r2SCAN+rVV10 run on TiN (100), bare, (1-ethyl-1,4-cyclohexadiene)(ethylbenzene)ruthenium adsorbed on a full inhibitor layer of 3-hexyne (bound by hexyne → C6H9* + ½ H2; 2.8 per nm²), cell footprint 1.78 nm² finished: minimum interatomic distance between H of the adsorbed molecule and C of the inhibitor layer = 2.47 Å, Δz of the precursor's Ru from the undisturbed layer's top heavy atom, positive above it = 2.4 Å, net charge of the adsorbed molecule by Bader charge analysis = 0.00 e
r2SCAN+rVV10 run on clean Ru(0001), tricarbonyl(1,3-cyclohexadiene)ruthenium adsorbed on a full inhibitor layer of ethanol (bound by EtOH → C2H5O* + ½ H2; 5.7 per nm²), cell footprint 1.57 nm² (remark: it binds more strongly between the inhibitors) finished: minimum interatomic distance between H of the adsorbed molecule and C of the inhibitor layer = 2.67 Å, Δz of the precursor's Ru from the undisturbed layer's top heavy atom, positive above it = 3.3 Å, net charge of the adsorbed molecule by Bader charge analysis = -0.01 e